Computed values

| Formula | Symmetry | System | Method | Remark | Result | experiment |
|---|---|---|---|---|---|---|
| Tb2MgGa2 | P4/mbm | - | r²SCAN | - | incompressibility 67 GPa | - |
| CoSi31B16P16 | C2 | - | r2SCANh | - | formation energy -0.18 eV/atom | - |
| Mg3Pd3Au2 | Pbam | (041) surface | r²SCAN | - | WF 4.33 eV | - |
| TlCrO3 | Pnma | - | r2SCAN+U+rVV10 | - | shear modulus 92 GPa; modulus of elasticity in tension 240 GPa | - |
| tetragonal BeCa2N2 | I4/mmm, No. 139 | - | r²SCAN | - | ρ 2.69 g/cc; energy above the convex hull of competing phases -31 meV atom⁻¹; cohesive energy 4.65 eV/atom | - |
| CrTiF6 | I4/mmm | - | r2SCAN+U | - | net magnetization 0.00 μ_B/atom | - |
| orthorhombic BCo2Fe | Pnma, No. 62 | (110) surface | r²SCAN | - | r²SCAN adsorption energy E_ads of molecularly adsorbed H2 -0.30 eV | - |
| orthorhombic As3CaTh2 | Immm, No. 71 | (010) surface | r2SCAN+rVV10 | - | WF 3.06 eV | - |
| monoclinic Ca2Mn3O8 | C2/m, No. 12 | (110) surface | r²SCAN | - | specific surface energy 1.16 J m-2 | - |
| orthorhombic GeSc3Se2 | Immm, No. 71 | - | r2SCAN+rVV10 | 85% if the elements aren't told apart | percentage area of the main crystallographic form in the equilibrium habit 51 % | - |
| hexagonal AgLa3Se7Si | P63, No. 173 | - | r2SCAN+rVV10 | - | net magnetization 0.00 μ_B/atom | - |
| monoclinic Nb7O28PSn8 | Cm, No. 8 | - | r2SCANh | - | computed VBM–CBM gap 2.56 eV | - |
| Ge3SiO8 | P3221 | interstitial Cu | the study of a defect (r2SCAN, against HSE06's band edges, with one trapped carrier's self-interaction removed) | - | ΔHf of the defect at EF = E_VBM + Eg/2 in its most favorable growth limit 0.78 eV; interstitial formation energy at mid-gap (elemental reference) 0.78 eV | - |
| Zr4MoZn3 | Cmmm | - | r²SCAN | - | net magnetization 0.00 μ_B/atom | - |
| orthorhombic Cd2MgO3 | Cmc21, No. 36 | - | derived from HSE06, and from the study of self-trapping (r2SCAN, with the carrier's self-interaction removed), with any spin-orbit correction | - | computed separation of the self-trapped hole level from the CBM (any SOC correction included in the gap) 1.75 eV | - |
| trigonal PdTe5 | P-3m1, No. 164 | - | r²SCAN | - | computed VBM–CBM gap 0.00 eV | - |
| tetragonal MgSe2Zn | I-42d, No. 122 | - | r²SCAN | - | formation energy -1.15 eV/atom | - |
| tetragonal CdCuF4 | I4/mcm, No. 140 | - | r2SCAN+U | - | ρ 5.73 g/cc; energy above the convex hull of competing phases -9 meV atom⁻¹ | - |
| monoclinic Ca2Fe7O11 | C2/m, No. 12 | (10-1) surface | r2SCAN+rVV10 | - | specific surface energy 1.75 J m-2 | - |
| PtAg6 | R-3m | - | r²SCAN | - | computed VBM–CBM gap 0.00 eV | - |
| monoclinic C3Hf2Nb2 | C2/m, No. 12 | (201) surface | GGA-PBEsol | - | specific surface energy 2.61 J m-2 | - |
| Sc2TaN3 | Pnma | (101) surface | r2SCAN+rVV10 | - | specific surface energy 2.08 J m-2 | - |
| kesterite Ag2GeS4Zn | - | - | HSE | - | computed VBM–CBM gap 2.17 eV | Ag2GeS4Zn (tetragonal, I-42m): band gap = 2.5 eV |
| triclinic As12Be8P4PbSn7 | P1, No. 1 | (01-2) surface | r²SCAN | - | specific surface energy 0.86 J m-2 | - |